Computed values

[r²SCAN+rVV10] trigonal Sc5Ti6B10C6 (#164): shear elastic modulus = 195 GPa, Young's modulus of elasticity = 452 GPa